Computed values

r²SCAN predicts that an H interstitial near where Al2O3 meets the (0001) face of GaN (in GaN, 1.3 Å from the Ga-face GaN(0001)/Al2O3 interface (no. 1), bonded to 1 N for q = +1 and 1 Ga for q = -1) (remark: one site in one model; a metastable level in HSE06; the H stays a proton, with its electrons on the stack's own atoms; its depth differs with its charge; the same calculation in HSE06 missed its lab check) has a (0/-1) charge transition level above the VBM of GaN of 1.50 eV.
TASK predicts that an N vacancy near the interface of pseudomorphic Al0.25Ga0.75N on GaN(0001) (1.0 Å into the Al0.25Ga0.75N from interface 1, the Ga face, (0001), of GaN against Al0.25Ga0.75N, at a site bonded to 4 Ga) (remark: one site in one model; the same calculation in HSE06 missed its lab check) has a (+3/+1) charge transition level above the VBM of GaN of 0.00 eV, a (+1/0) charge transition level above the VBM of GaN of 2.73 eV and a (0/-1) charge transition level above the VBM of GaN of 2.77 eV.